Formula; Case; Theory; Remark; Result
hydroxylated α-Al2O3(0001) surface with 15.3 bridging OH groups per nm²; "band of the symmetric Al-O stretch of OH bonded to two Al and Hf (mixed with the symmetric Hf-O stretch of OH bonded to Hf; one mode per cell) at the reacting site before the step O-H* + O-Hf(OH)3* → (O)2Hf(OH)2* + H2O (earlier: HfCl4 binds at O-H and loses Cl as HCl, then H2O replaces the grafted group's Cl with OH, releasing HCl (three times)), 1.4 nm² cell"; r²SCAN+rVV10; less sure, as it couples to atoms that were held; relative contribution of the named vibration to the band 49 %
gas-phase dissociative ionization e⁻ + CoFCl(tmeda) → CoF(tmeda)⁺ + Cl + 2 e⁻; tmeda: tetramethylethylenediamine; r²SCAN-D4//ωB97X-D3(BJ); not checked against measurements; 0 K thermochemical threshold energy 9.82 eV